First-principles data

| Compound | Symmetry | Case | Method | Average isomer shift relative to InSb [mm/s] |
|---|---|---|---|---|
| Ca2TiPd3Sb4 | P-4m2 | 121Sb nuclear gamma resonance (NGR) spectrum | r2SCAN | 0.48 |
| Sr2Rh4InSb3 | P-4m2 | 121Sb Mössbauer spectrum | r2SCAN | 1.80 |
| Sr2MgPt4Sb3 | P-4m2 | 121Sb nuclear gamma resonance (NGR) spectrum | r2SCAN | 1.77 |
| K4Ba2GeSb4 | Cc | 121Sb nuclear gamma resonance (NGR) spectrum | r²SCAN+rVV10 | 0.61 |
| Sb3SCl7 | Cm | 121Sb Mössbauer spectrum | r²SCAN+rVV10 | -7.59 |
| La2Ni4GaSb3 | P-4m2 | 121Sb nuclear gamma resonance (NGR) spectrum | r2SCAN | 2.09 |
| Ti2Nb4C3Sb3 | C2/c | 121Sb nuclear gamma resonance (NGR) spectrum | r2SCAN | 0.48 |
| YAuSb2 | P4/nmm | 121Sb nuclear gamma resonance (NGR) spectrum | r2SCAN | -0.55 |
| Li2CaCdSb2 | Pmc21 | 121Sb nuclear gamma resonance (NGR) spectrum | r2SCAN | 1.09 |
| FeNiSb4 | P2/m | 121Sb nuclear gamma resonance (NGR) spectrum | r2SCAN | -0.55 |
| Sr3Ir2Sb4 | C2/m | 121Sb nuclear gamma resonance (NGR) spectrum | r²SCAN+rVV10 | 0.31 |
| BaPd2Sb2 | I4/mmm | 121Sb nuclear gamma resonance (NGR) spectrum | r²SCAN+rVV10 | 0.25 |
| Ba5Sb3O | I4/mcm | 121Sb Mössbauer spectrum | r²SCAN+rVV10 | 0.75 |
| Ba8Sb5Cl | I-4 | 121Sb Mössbauer spectrum | r²SCAN+rVV10 | 1.18 |
| TaNb12Sb3 | Pmmm | 121Sb nuclear gamma resonance (NGR) spectrum | r2SCAN | 3.14 |
| MgV2Ir3Sb3 | Cc | 121Sb Mössbauer spectrum | r2SCAN | 2.83 |